DFT results

With DFT-PBE, we obtain for MoSi$_6$W$_2$ (space group Fmmm, #69) a lowest optical phonon at the zone centre (negative if imaginary) of 135.7 cm⁻¹.
Calculations on SSe$_3$W$_2$ (space group Cm, #8) with vdW-DF (remark: doubtful: it includes the strain energy of another functional's geometry) yield a formation energy of -0.46 eV/atom.